Simulation summary

* free pair of neutral rubidium and lutetium atoms, lowest state found, referenced to the free atoms: scalar-relativistic r²SCAN (remark: not checked against measurements) two-body interaction energy at 0.35 Å separation 8959.6 eV, two-body interaction energy at 0.4 Å separation 6112.7 eV, two-body interaction energy at 0.45 Å separation 4309.1 eV, two-body interaction energy at 0.5 Å separation 3098.0 eV, two-body interaction energy at 0.6 Å separation 1623.3 eV, two-body interaction energy at 0.7 Å separation 909.2 eV
* free pair of neutral tellurium and platinum atoms, lowest state found, referenced to the free atoms: scalar-relativistic ωB97M-V (remark: not checked against measurements) two-body interaction energy at 0.4 Å separation 8699.6 eV, two-body interaction energy at 0.45 Å separation 6058.7 eV, two-body interaction energy at 0.5 Å separation 4371.0 eV, two-body interaction energy at 0.6 Å separation 2443.0 eV, two-body interaction energy at 0.7 Å separation 1410.2 eV, two-body interaction energy at 0.8 Å separation 836.9 eV
* free pair of neutral aluminum and cesium atoms, lowest state found, referenced to the free atoms: scalar-relativistic LDA (remark: not checked against measurements) two-body interaction energy at 0.6 Å separation 785.7 eV, two-body interaction energy at 0.7 Å separation 481.1 eV, two-body interaction energy at 0.8 Å separation 301.0 eV, two-body interaction energy at 0.9 Å separation 197.4 eV, two-body interaction energy at 1 Å separation 135.7 eV, two-body interaction energy at 1.1 Å separation 96.34 eV
* free pair of neutral germanium and lead atoms, lowest state found, referenced to the free atoms: scalar-relativistic Hartree-Fock (remark: not checked against measurements) two-body interaction energy at 0.35 Å separation 9071.0 eV, two-body interaction energy at 0.4 Å separation 6261.7 eV, two-body interaction energy at 0.45 Å separation 4433.4 eV, two-body interaction energy at 0.5 Å separation 3165.5 eV, two-body interaction energy at 0.6 Å separation 1679.0 eV, two-body interaction energy at 0.7 Å separation 963.1 eV
* free pair of neutral chlorine and iron atoms, lowest state found, referenced to the free atoms: scalar-relativistic MP2 (remark: not checked against measurements) two-body interaction energy at 1.1 Å separation 36.53 eV, two-body interaction energy at 1.2 Å separation 22.92 eV, two-body interaction energy at 1.3 Å separation 13.35 eV, two-body interaction energy at 1.4 Å separation 6.917 eV, two-body interaction energy at 1.5 Å separation 2.901 eV
* free pair of neutral argon and krypton atoms, lowest state found, referenced to the free atoms: scalar-relativistic ωB97M-V (remark: the same calculation in r2SCAN missed its lab check on noble gases' repulsion below 80 eV) two-body interaction energy at 1.1 Å separation 94.57 eV, two-body interaction energy at 1.2 Å separation 65.95 eV, two-body interaction energy at 1.3 Å separation 47.83 eV, two-body interaction energy at 1.4 Å separation 36.41 eV, two-body interaction energy at 1.5 Å separation 27.57 eV, two-body interaction energy at 1.6 Å separation 20.75 eV
* free pair of neutral beryllium and xenon atoms, lowest state found, referenced to the free atoms: scalar-relativistic CCSD(T) (remark: not checked against measurements) two-body interaction energy at 0.4 Å separation 897.0 eV, two-body interaction energy at 0.45 Å separation 672.6 eV, two-body interaction energy at 0.6 Å separation 308.0 eV, two-body interaction energy at 0.7 Å separation 192.0 eV, two-body interaction energy at 0.8 Å separation 125.6 eV, two-body interaction energy at 0.9 Å separation 86.05 eV
* free pair of neutral selenium and lead atoms, lowest state found, referenced to the free atoms: scalar-relativistic CCSD(T) (remark: not checked against measurements) two-body interaction energy at 0.7 Å separation 1037.9 eV, two-body interaction energy at 0.8 Å separation 629.2 eV, two-body interaction energy at 0.9 Å separation 386.6 eV, two-body interaction energy at 1 Å separation 240.3 eV
* free pair of neutral gallium and tantalum atoms, lowest state found, referenced to the free atoms: scalar-relativistic PBE0 (remark: not checked against measurements) two-body interaction energy at 0.8 Å separation 448.0 eV, two-body interaction energy at 0.9 Å separation 270.3 eV
* free pair of neutral silicon and yttrium atoms, lowest state found, referenced to the free atoms: scalar-relativistic Hartree-Fock (remark: not checked against measurements) two-body interaction energy at 1.1 Å separation 78.81 eV, two-body interaction energy at 1.2 Å separation 52.40 eV, two-body interaction energy at 1.3 Å separation 34.70 eV, two-body interaction energy at 1.4 Å separation 23.12 eV, two-body interaction energy at 1.5 Å separation 15.53 eV, two-body interaction energy at 1.6 Å separation 10.48 eV
* free pair of neutral barium and iridium atoms, lowest state found, referenced to the free atoms: scalar-relativistic ωB97M-V (remark: not checked against measurements; lacks spin-orbit coupling, which matters here) two-body interaction energy at 2 Å separation -1.555 eV, two-body interaction energy at 2.2 Å separation -2.648 eV
* free pair of neutral neon and chromium atoms, lowest state found, referenced to the free atoms: scalar-relativistic PBE0 (remark: not checked against measurements) two-body interaction energy at 2.6 Å separation 0.158 eV, two-body interaction energy at 2.8 Å separation 0.093 eV
* an isolated pair of neutral Fe and In atoms, lowest electronic state found, relative to the separate atoms: scalar-relativistic Hartree-Fock (remark: not checked against measurements) two-body interaction energy at 0.3 Å separation 8119.8 eV, two-body interaction energy at 0.35 Å separation 5471.0 eV, two-body interaction energy at 0.4 Å separation 3817.3 eV, two-body interaction energy at 0.45 Å separation 2756.8 eV, two-body interaction energy at 0.5 Å separation 2021.0 eV, two-body interaction energy at 0.6 Å separation 1073.1 eV
* free pair of neutral nitrogen and magnesium atoms, lowest state found, referenced to the free atoms: scalar-relativistic ωB97M-V (remark: not checked against measurements) two-body interaction energy at 1.3 Å separation 6.894 eV, two-body interaction energy at 1.4 Å separation 4.082 eV, two-body interaction energy at 1.5 Å separation 2.101 eV, two-body interaction energy at 1.6 Å separation 0.911 eV, two-body interaction energy at 1.8 Å separation -0.195 eV, two-body interaction energy at 2 Å separation -0.616 eV
* free pair of neutral gallium and krypton atoms, lowest state found, referenced to the free atoms: scalar-relativistic MP2 (remark: not checked against measurements) two-body interaction energy at 2.4 Å separation 0.905 eV, two-body interaction energy at 2.6 Å separation 0.447 eV, two-body interaction energy at 2.8 Å separation 0.202 eV, two-body interaction energy at 3 Å separation 0.075 eV, two-body interaction energy at 3.25 Å separation 0.001 eV
* free pair of neutral arsenic and indium atoms, lowest state found, referenced to the free atoms: scalar-relativistic LDA (remark: not checked against measurements) two-body interaction energy at 0.3 Å separation 9782.2 eV, two-body interaction energy at 0.35 Å separation 6583.6 eV, two-body interaction energy at 0.4 Å separation 4650.5 eV, two-body interaction energy at 0.45 Å separation 3294.6 eV, two-body interaction energy at 0.5 Å separation 2349.3 eV, two-body interaction energy at 0.6 Å separation 1294.8 eV